DFT results

At the PBEsol level, a single Bi adatom at a type-A step edge (square microfacet) of Ru(0001) (remark: the same calculation in r2SCAN+rVV10 missed its lab check on metal adatoms) shows an adatom adsorption energy at the lower step edge, referenced to the isolated atom (negative if bound) of -5.517 eV.
At the PBEsol level, a single Ni adatom at a type-A step edge (square microfacet) of Al(111) (remark: the same calculation in r2SCAN+rVV10 missed its lab check on metal adatoms; the adatom is metastable, as it's lower once it enters or rearranges the surface) shows an adatom adsorption energy at the lower step edge, referenced to the isolated atom (negative if bound) of -5.899 eV.